Calculated properties

Calculations on CO2 (Pbcn) with B1WC (remark: doubtful: it includes the strain energy of another functional's geometry) yield a relative total energy (P42/mnm phase taken as zero) of 1.42 meV/atom.